When Pb4SSe2Te in I-42m, no. 121 is calculated with PET-MAD-S 1.6 (machine-learned potential), the softest optical mode frequency at q = 0 (negative if unstable) is -45.57 cm-1. We ran DFT-PBEsol on Li2MgCl2Br2 in Cmmm, no. 65 and found that its softest optical mode frequency at q = 0 (negative if unstable) is 82.75 cm-1. When Ti4VC2N3 in R3m, no. 160 is calculated with PET-OMat-S (machine-learned potential), the softest optical mode frequency at q = 0 (negative if unstable) is 124.5 cm-1. When TiVO4 (titanium vanadium oxide) in I-4m2, no. 119 is calculated with CHGNet 0.3.0 (machine-learned potential), the softest optical mode frequency at q = 0 (negative if unstable) is 71.14 cm-1. When C5H5BrNO4Re in P-1, no. 2 (at 1 GPa) is calculated with rVV10, the softest optical mode frequency at q = 0 (negative if unstable) is 24.59 cm-1. When the Nb-Ir-Co compound NbIr2Co in Ama2, no. 40 is calculated with PET-OMat-S (machine-learned potential), the softest optical mode frequency at q = 0 (negative if unstable) is 93.69 cm-1. We ran r²SCAN+D3(BJ) on C4H4O2 in P-1, no. 2 (at 4 GPa) and found that its softest optical mode frequency at q = 0 (negative if unstable) is 100.2 cm-1. When Y6NbS12 (yttrium niobium sulfide) in R-3, no. 148 is calculated with MACE-MPA-0 (machine-learned potential), the softest optical mode frequency at q = 0 (negative if unstable) is -107.9 cm-1. We ran PET-OMat-S (machine-learned potential) on La5As4Sb in I4/mmm, no. 139 and found that its softest optical mode frequency at q = 0 (negative if unstable) is 38.76 cm-1. When AgPb2GaS4 (silver lead gallium sulfide) in Pmn21, no. 31 is calculated with PET-MAD-S 1.6 (machine-learned potential), the softest optical mode frequency at q = 0 (negative if unstable) is 18.98 cm-1. When the Ta-Fe-Ni compound TaFeNi2 in P4/mmm, no. 123 is calculated with SevenNet-l3i5 (machine-learned potential), the softest optical mode frequency at q = 0 (negative if unstable) is 129.6 cm-1. When C12H10N2Te2 in P1, no. 1 (at 3 GPa) is calculated with PET-OMAD-S+D3(BJ) (machine-learned potential), the softest optical mode frequency at q = 0 (negative if unstable) is 54.78 cm-1. We ran PET-OMat-S (machine-learned potential) on the V-Ga compound V5Ga4 in I4/mmm, no. 139 and found that its softest optical mode frequency at q = 0 (negative if unstable) is 106.0 cm-1. We ran DFT-PBEsol on CoRh4 in I4/m and found that its softest optical mode frequency at q = 0 (negative if unstable) is 167.2 cm-1. When the W-Ni-Al compound WNi4Al in F-43m, no. 216 is calculated with DFT-PBEsol, the softest optical mode frequency at q = 0 (negative if unstable) is -92.06 cm-1. When Na4UO5 (sodium uranium oxide) in I4/m, no. 87 (+1.5% uniaxial strain along [001]) is calculated with DFT-r2SCAN, the softest optical mode frequency at q = 0 (negative if unstable) is 124.5 cm-1, the average high-frequency dielectric constant is 3.309, the polarization-averaged long-wavelength refractive index is 1.819 and the birefringence n∥ − n⊥ relative to the optic axis is 0.091. We ran SevenNet-l3i5 (machine-learned potential) on the Y-Ni-Ga compound Y4NiGa3 in Imm2, no. 44 and found that its softest optical mode frequency at q = 0 (negative if unstable) is 42.10 cm-1. When the Ti-V-Cr compound TiV2Cr in Fm-3m, no. 225 is calculated with DFT-PBEsol, the softest optical mode frequency at q = 0 (negative if unstable) is 192.2 cm-1. When InAlAs2 in P3m1 (-3% biaxial strain in the (11-20) plane, other dimensions held) is calculated with PET-OMAD-S (machine-learned potential), the softest optical mode frequency at q = 0 (negative if unstable) is 38.48 cm-1. We ran DFT-PBEsol on CaZnPH in R-3m, no. 166 and found that its softest optical mode frequency at q = 0 (negative if unstable) is 94.90 cm-1, its average high-frequency dielectric constant is 8.873 and its polarization-averaged long-wavelength refractive index is 2.979. When In3Ga2AsSb4 in Imm2, no. 44 is calculated with PET-MAD-S 1.6 (machine-learned potential), the softest optical mode frequency at q = 0 (negative if unstable) is 36.83 cm-1. When BeZnTe2 (beryllium zinc telluride) in P-4m2, no. 115 (-1.5% biaxial strain in the (001) plane) is calculated with DFT-PBEsol, the softest optical mode frequency at q = 0 (negative if unstable) is 72.68 cm-1, the average high-frequency dielectric constant is 8.260 and the polarization-averaged long-wavelength refractive index is 2.874. We ran PET-OMat-S (machine-learned potential) on MoRuCoSi3 in Pmm2 and found that its softest optical mode frequency at q = 0 (negative if unstable) is 159.6 cm-1. When Cr4Co2CAs in P-3m1, no. 164 is calculated with PET-OMat-S (machine-learned potential), the softest optical mode frequency at q = 0 (negative if unstable) is 65.75 cm-1. We ran PET-MAD-S 1.6 (machine-learned potential) on the Mg-La-Pt-Al compound MgLaPt2Al2 in P-3m1, no. 164 and found that its softest optical mode frequency at q = 0 (negative if unstable) is 66.30 cm-1. We ran PET-OMat-S (machine-learned potential) on Cs2LiMnH6 (cesium lithium manganese hydride) in P-3m1, no. 164 and found that its softest optical mode frequency at q = 0 (negative if unstable) is 45.88 cm-1. When the Ti-Rh-Pt-Cu compound TiRhPtCu in Pmmm, no. 47 is calculated with SG4, the softest optical mode frequency at q = 0 (negative if unstable) is 131.7 cm-1. When CO2 (carbon dioxide) in Pbcn, no. 60 (at 4 GPa) is calculated with DFT (LDA), the softest optical mode frequency at q = 0 (negative if unstable) is -72.46 cm-1. When Y2AuMg in Fm-3m is calculated with DFT-PBEsol, the softest optical mode frequency at q = 0 (negative if unstable) is 53.57 cm-1. When the Mo-Os compound MoOs3 in Pmmn, no. 59 is calculated with MACE-MPA-0 (machine-learned potential), the softest optical mode frequency at q = 0 (negative if unstable) is 105.5 cm-1. We ran DFT-PBEsol on Au6Si (gold silicide) in P4/mmm, no. 123 and found that its softest optical mode frequency at q = 0 (negative if unstable) is 53.65 cm-1. When C10H4F3NO2S in P21/c, no. 14 is calculated with HSE06+D3(BJ), the softest optical mode frequency at q = 0 (negative if unstable) is 14.00 cm-1.